Calculated properties

Ca2Ni4Al3Ga intermetallic (space group C222, #21) by HSE06 hybrid DFT -> near-Fermi-level density of states (DOS, window half-width ≈ 0.4 eV) 0.383 states/eV per atom
Ti2In5 intermetallic (space group P4/mbm, #127), Hg replacing In (site 1 of 2), site fraction 1/20 by HSE06 hybrid DFT -> near-Fermi-level density of states (DOS, window half-width ≈ 0.4 eV) 0.517 states/eV per atom